Simulation summary

We ran HSE06 ΔSCF on r2SCAN+rVV10 geometries on a C atom (in CH3; bonded to 3 H, and to O of the surface; one of 2 alike) of reacted AlMe3 (split into CH3Al (on O), CH3 (on O) and CH3CuO (with CuO from the slab, with no bond to the surface)) on bare Cu2O(111) surface (coverage 0.81 × 10¹⁴ cm⁻²) (remark: its lab check passed, but had no case like this; another termination may be more stable; the surface is metastable, as it has a lower form; includes a rearrangement of the slab; other products may be lower; less sure, as electrons probably drifted into a level that the hole pulls down) and found that its C 1s BE (vs. E_vac of the adsorbate-free surface, one-point calibration to experiment) is 291.30 eV.
When the ligand transfer F* + GaCl3 → Cl* + GaFCl2, which hands Cl to a top Zr atom (originally bonded to 6 F) on (100) face of β-ZrF4 (1.54 nm² supercell) is calculated with r2SCAN+rVV10, the ZPE correction to the activation energy from the adsorbed state is 0.00 eV, the zero-point correction to the apparent activation barrier, measured from the separated reactants is 0.03 eV, the ΔZPE_ads (before reaction) is 0.03 eV and the zero-point energy correction to the reaction energy, from separated reactants to separated products is 0.00 eV.